DD-PBE0 on HSE06 geometries predicts that substitutional Mn on the Ga site in wurtzite GaN (charge -1, spin 5/2, about C3v symmetry, nucleus: Ga with 4 N at 1.91 to 1.96 Å, 3.18 Å from the atom with the most spin, mean of 3 alike) (remark: the isotropic part lacks core polarization) has an A_iso(⁶⁹Ga) of 9.00 MHz and an axial hyperfine coupling constant b of ⁶⁹Ga (with A∥ = a + 2b) of 0.61 MHz.